First-principles data

tetragonal Nb₈Ni₃Pt (I4mm, tetragonal) was studied in r2SCAN, where its formation energy equals -0.18 eV/atom. monoclinic ordered SnS₀.₂₅Se₁.₇₅ (Cm, monoclinic) was studied in PBEsol (remark: doubtful: it includes the strain energy of another functional's geometry), where its formation energy equals -0.37 eV/atom. Within r2SCAN+D4, monoclinic Ga₃Al₂N₂P₃ (Cm, monoclinic) is found to have a formation energy of -0.61 eV/atom. Within rev-vdW-DF2, monoclinic Mo₂TiSe₃Te₃ (Cm, monoclinic) is found to have a formation energy of -0.56 eV/atom. Within HSE06, Ti2PtSiGe (Pmc21) is found to have a formation energy of -0.87 eV/atom. Within PBEsol, Cs3ReO4 (I-42m) is found to have a formation energy of -1.70 eV/atom. Within r2SCAN, cubic Y₄RhAl (F4̄3m, cubic) is found to have a formation energy of -0.56 eV/atom. monoclinic PtPdZn₄ (C2/m, monoclinic) was studied in PET-MAD-S 1.6 (machine-learned potential), where its formation energy equals -0.46 eV/atom. A two-dimensional structure of monoclinic Hf₂NbTe₆ (C2/m, monoclinic) (1 ML) was studied in r2SCAN+D3(BJ), where its formation energy equals -0.69 eV/atom. monoclinic Sb₆Se₄Te₅ (C2/m, monoclinic) was studied in MACE-MPA-0+D3(BJ) (machine-learned potential), where its formation energy equals -0.20 eV/atom. Within BEEF-vdW, Hf12CoPt3 (Fm-3) is found to have a formation energy of -0.35 eV/atom. trigonal GdLa₂O₃ (P3̄m1, trigonal) was studied in HSE06 (remark: doubtful: it includes the strain energy of another functional's geometry), where its formation energy equals -2.83 eV/atom. rhombohedral LaPu₂B₆C₃ (R3̄m, rhombohedral) was studied in SOGGA (remark: not the ground state), where its formation energy equals -0.46 eV/atom. orthorhombic ScFeO₃ (Pnma, orthorhombic) was studied in PBEsol (remark: doubtful), where its formation energy equals -2.44 eV/atom. Within PBEsol, tetragonal Ti₄PdS₈ (I4̄m2, tetragonal) is found to have a formation energy of -1.26 eV/atom. β-tridymite SiO₂ was studied in SevenNet-l3i5+D3(BJ) (machine-learned potential), where its formation energy equals -2.78 eV/atom. In the lab, SiO2 (low-quartz, P3121) shows a formation enthalpy of -910.6 kJ/mol, or -3.1461 eV/atom (298 K). ZrAuGe2 (P4/nmm) was studied in PBEsol, where its formation energy equals -0.51 eV/atom. tetragonal Cs₅AuBr₄ (I4/mmm, tetragonal) was studied in AM05 (remark: doubtful: it includes the strain energy of another functional's geometry), where its formation energy equals -1.68 eV/atom. Ti3S (Cmcm) was studied in HSE06 (remark: doubtful: it includes the strain energy of another functional's geometry), where its formation energy equals -0.93 eV/atom. monoclinic ScPd₆Ga₂ (C2/m, monoclinic) was studied in PET-OMat-S (machine-learned potential), where its formation energy equals -0.65 eV/atom. Within HSE06, tetragonal Sc₃PdGa₂ (P4/mmm, tetragonal) (remark: doubtful: it includes the strain energy of another functional's geometry) is found to have a formation energy of -0.80 eV/atom. hexagonal NbRuSi (P6̄2m, hexagonal) was studied in PBEsol, where its formation energy equals -0.70 eV/atom. Within HSE06, Fe3Al2 (Fdd2) (remark: doubtful: it includes the strain energy of another functional's geometry) is found to have a formation energy of -0.08 eV/atom. Ba2AgCu (R3m) was studied in HSE06 (remark: doubtful: it includes the strain energy of another functional's geometry), where its formation energy equals -0.15 eV/atom. Within WC, tetragonal Sr₃Sc₂O₅Te (P4/mmm, tetragonal) (remark: doubtful: it includes the strain energy of another functional's geometry) is found to have a formation energy of -3.03 eV/atom. Within r2SCAN, Co4Se3S5 (R3) is found to have a formation energy of -0.32 eV/atom. Cd2Be4Se5S (P1) was studied in PET-OMAD-S (machine-learned potential), where its formation energy equals -0.73 eV/atom. triclinic Bi₆SbAs₃Se₄ (P1, triclinic) was studied in LDA (remark: doubtful: it includes the strain energy of another functional's geometry), where its formation energy equals -0.12 eV/atom. monoclinic In₅AlP₄Sb₂ (Pm, monoclinic) was studied in r2SCAN+rVV10 (remark: doubtful: it includes the strain energy of another functional's geometry), where its formation energy equals -0.28 eV/atom. Within HSE06, monoclinic MgZr₃Ir₂NiAlGa (Pm, monoclinic) (remark: doubtful: it includes the strain energy of another functional's geometry) is found to have a formation energy of -0.81 eV/atom. Within LDA, monoclinic MgCu₅ (C2/m, monoclinic) (remark: doubtful: it includes the strain energy of another functional's geometry) is found to have a formation energy of -0.02 eV/atom. monoclinic Au₇Ag₅ (C2/m, monoclinic) was studied in r2SCAN+D3(BJ)+SOC (remark: doubtful: it includes the strain energy of another functional's geometry), where its formation energy equals -0.06 eV/atom.